Simulation summary

Na2ScBiSe2S2 (P2/m), +1.5% equibiaxial strain in (001), other strain components zero by v2-sregTM (remark: doubtful) -> conduction-band effective mass 0.86 m_0